Simulation summary

Crystal	Symmetry	Method	Conduction-band effective mass [m0]
Tl₂BaO₂	R3̄m	r2SCAN+rVV10	0.28